Computed values

When the (010) surface of Ba2AgCu [P21/m] (4.6 Å film) is calculated with r2SCAN+rVV10 (remark: doubtful), the D(E) averaged from about 0.2 eV below to about 0.2 eV above E_F is 0.453 states/eV per atom. When the neutral nitrogen vacancy (VN) (site 1 of 6) in W2Ta3TiN6 [P3m1] (cell size N_atoms = 48) is calculated with hybrid DFT (HSE06), the D(E) averaged from about 0.4 eV below to about 0.4 eV above E_F is 0.248 states/eV per atom, the spin polarisation of the electronic states near the Fermi level is -14.11 %, the net magnetic moment of the simulation cell (spin only) is 1.322 μ_B and the highest spin magnetic moment among all atomic sites is 0.195 μ_B.